Calculated properties

CaSnN2 in P4/nmm by DFT-PBEsol (remark: doubtful: the cell is unstable against strain in DFT) => elastic constant C11 73.97 GPa, elastic constant C12 199.6 GPa, elastic constant C13 59.08 GPa, elastic constant C33 217.4 GPa, elastic constant C44 36.64 GPa